DFT results

We ran r2SCAN meta-GGA on tetragonal Li2MgCdSb2 (space group P-4m2, No. 115) (on the lattice of Li2MgCdBi2) and found that its C13 is 15.60 GPa, its C33 is 57.96 GPa, its C44 is 27.24 GPa, its ν (Hill average) is 0.175, its longitudinal wave velocity of the polycrystalline aggregate is 3.902 km s⁻¹ and its isotropic aggregate VS is 2.448 km s⁻¹.
We ran SevenNet-0 (machine-learned potential) on ScTiHf2Pd12 (space group I4/mmm) (-1.5% uniaxial strain along [100]) and found that its strain-induced change in total energy is 1.505 meV per atom and its applied uniaxial stress (σ > 0 for tension) is -2.083 GPa.
When Zr3Cu4SiGe (space group P-6) is calculated with DFT (PBEsol), the calculated band gap is 0.00 eV.
When triclinic C22H12N2O2S (space group P-1, No. 2) (at 3 GPa) is calculated with SCC-DFTB+LJ (tight binding), the calculated band gap is 1.40 eV.
When C8H8N2Se2 (space group C2/c) (at 3 GPa) is calculated with SCAN0, the calculated band gap is 2.20 eV.
We ran DFT (PBEsol) on triclinic K2Au4AsP (space group P1, No. 1) and found that its mass density is 6.515 g/cm^3, its mean distance to the closest neighbouring atom is 2.662 angstrom, its a-axis lattice constant is 7.987 angstrom, its lattice parameter b is 8.535 angstrom and its c-axis length is 12.78 angstrom.
When tetragonal SrPbIn2Al2Te8 (space group P422, No. 89) is calculated with DFT (PBEsol), the formation energy from the elements is -0.55 eV/atom.
We ran SevenNet-l3i5 (machine-learned potential) on orthorhombic ScY2GaN4 (space group Cmmm, No. 65) (remark: without LO-TO splitting) and found that its highest Γ-point phonon frequency is 624 1/cm.
We ran r2SCAN meta-GGA on rhombohedral YZr2Au4Zn (space group R-3m, No. 166) and found that its mass density is 11.62 g/cm^3, its mean distance to the closest neighbouring atom is 2.793 angstrom, its a-axis lattice constant is 4.736 angstrom, its c-axis length is 24.82 angstrom and its average distance from the Au site to its 14 nearest neighbors is 3.182 angstrom.
We ran DFT-LDA on half-Heusler TiPtGe and found that its average volume per atom is 17.0 Å³/atom.
When monoclinic MnCo2Pt5Ni2 (space group P2/m, No. 10) is calculated with SevenNet-0 (machine-learned potential), the average volume per atom is 13.6 Å³/atom.
When orthorhombic Pt2Ni3CoAl6 (space group Amm2, No. 38) is calculated with PET-OMat-S (machine-learned potential), the min. optical phonon freq. at Γ (imag. as negative) is 39.34 1/cm.